Computed values

formula, space group, theory, result
Sr8CuGa2, C2/m, r²SCAN, quadrupole coupling size (Ga) 20.9 MHz; highest NQR line (Ga) 11.2 MHz
Mg2Hg2OF6, Fd-3m, r²SCAN, quadrupole coupling size (Hg) 273 MHz; highest NQR line (Hg) 136 MHz; field gradient's asymmetry (F) 0.25
orthorhombic Ir2LaCa2, Immm, r²SCAN, quadrupole coupling size (La) 33.6 MHz; highest NQR line (La) 6.89 MHz; field gradient Vzz (Ir) 19.3 ×10²¹ V/m²; field gradient's asymmetry (Ir) 0.49; quadrupole coupling size (Ir) 381 MHz; highest NQR line (Ir) 198 MHz
tetragonal Pt3IrSr2Si4, P-4m2, r²SCAN, quadrupole coupling size (Ir) 116 MHz; highest NQR line (Ir) 57.9 MHz